Calculated properties

[MACE-MPA-0 (machine-learned potential)] SrRhO6I (P312) (remark: without LO-TO splitting): ω_max(Γ) = 595 cm-1
[PBEsol] Nb4Au (C2/m) (remark: without LO-TO splitting): ω_max(Γ) = 217 cm-1